| formula | case | method | remark | reaction energy (each species adsorbed separately) [eV] |
|---|---|---|---|---|
| SiH₂Cl₂* → SiHCl₂* + H* on the Si-terminated NiSi₂(111) surface with 5.2 CH₂CHCH₂/nm² preadsorbed | 1.15 nm² surface supercell | optB88-vdW//rev-vdW-DF2 | not checked against measurements; the surface itself rearranges; the layer has a lower arrangement that the search missed; the search may have missed a lower arrangement of the layer | 0.01 |